Task: estimate the r²SCAN with HSE06 band edges result for manganese replacing gallium (Mn_Ga) in Ga₃Sr₃SbSi₂O₁₄ [P321, trigonal] (at the chemical potential limit most favorable to the defect) (remark: further charges may be stable).
Answer: energy of formation for net charge 0 with the electron chemical potential at the VBM 0.31 eV

Task: estimate the DFT (r2SCAN) result for the 193Ir Mössbauer spectrum of IrPdCoO₆ [P3̄1c, trigonal].
Answer: Ir quadrupole splitting 1.62 mm/s, main component V_zz of the EFG tensor at Ir 10.5 ×10²¹ V/m² and Ir-site field-gradient asymmetry parameter 0.00

Task: estimate the r²SCAN+U result for EuK₂I₄ [Pbam, orthorhombic].
Answer: Weiss temperature 0.46 K

Q: What does DFT (r2SCAN) give for AuBaH₂ [P2₁/c, monoclinic]?
A: The absolute value of the nuclear quadrupole coupling constant of gold is 1108 MHz and the highest-frequency Au NQR line is 557 MHz.

Task: estimate the DFT (r2SCAN) result for NbTiZr [I2₁2₁2₁, orthorhombic].
Answer: zirconium 4d density of states at the Fermi energy per eV per zirconium atom 1.81, titanium 3d density of states at the Fermi energy per eV per titanium atom 1.49 and niobium 4d density of states at the Fermi energy per eV per niobium atom 1.02

Q: What does r²SCAN+rVV10 give for CrCu₂Se₄ [I4̄2m, tetragonal]?
A: The Cu root mean square displacement (1D RMSD) at 298 K is 0.121 Å, the Cr root mean square displacement (1D RMSD) at 298 K is 0.090 Å and the Se root mean square displacement (1D RMSD) at 298 K is 0.115 Å.

Task: estimate the DFT (r2SCAN) result for AuPd₁₄Cr [P4/mmm, tetragonal].
Answer: absolute value of the nuclear quadrupole coupling constant of gold 33.1 MHz and highest-frequency Au NQR line 16.6 MHz

Task: estimate the r²SCAN + spin-orbit coupling result for Fe2(C2O4)(HPO4)2·4H2O [P21/c].
Answer: magnetic anisotropy constant K 0.051 MJ/m³ and magneto-crystalline anisotropy energy E_MCA 0.048 meV per magnetic atom

Task: estimate the G0W0@r²SCAN, plus r²SCAN's shift by spin-orbit coupling result for wurtzite zinc oxide (r2SCAN-optimized structure).
Answer: calculated E_g 3.12 eV
In the lab, it shows a band gap of 3.25 eV (direct).

Task: estimate the DFT (r2SCAN) result for SnBeAg₂S₄ [I4̄, tetragonal].
Answer: polaron-renormalised hole mass 1.2 mₑ

Task: estimate the r²SCAN+rVV10 result for TcAgO₄F [P1̄, triclinic].
Answer: effective hole mass at 16 degrees from the direction perpendicular to the a–c plane 4.5 mₑ, hole mass along an axis tilted 6° from [101] 5.0 mₑ and hole mass along an axis tilted 19° from [101̄] 9.8 mₑ

Task: estimate the r²SCAN + spin-orbit coupling result for YBiSe3 [P21/m] (remark: The undoped crystal's own electrons and holes change the coefficient by 10 μV/K or more up to 10¹⁸ per cm³ at 900 K, and the second set's often at heavier doping and lower temperature too. Those values hang on the gap, and on giving electrons and holes the same relaxation time. r2SCAN usually makes a gap too narrow. HSE06 gives these bands a gap of 1.04 eV).
Answer: Seebeck coefficient α without doping (second most conductive axis, T = 900 K) 1 μV/K

Q: What does r²SCAN with HSE06 band edges give for silicon replacing hafnium (Si_Hf) in m-hafnium oxide (remark: further charges may be stable)?
A: The (4+/2+) charge transition level above the VBM is 0.46 eV and the (4+/2+) charge transition level below the CBM is 5.22 eV.

Q: What does DFT (r2SCAN) give for the 193Ir Mössbauer spectrum of Ba3SmIr2O9 [P63/mmc]?
A: The Ir quadrupole splitting is 4.87 mm/s, the main component V_zz of the EFG tensor at Ir is 31.6 ×10²¹ V/m² and the Ir-site field-gradient asymmetry parameter is 0.00.

Task: estimate the r²SCAN with HSE06 band edges result for W on β-Ga2O3(100) (remark: this method failed its lab check).
Answer: E_c − E_F at the interface 0.67 eV
In the lab, W on Ga2O3 (β) shows a Schottky barrier for electrons of 0.91 eV (n-type, doping 5-8E18 per cm3, e-beam evaporated contact, ideality factor 1.40, I-V).

Q: What does DFT (r2SCAN) give for Ni₆CrMg [P4/mmm, tetragonal]?
A: The Curie temp. is 327 K.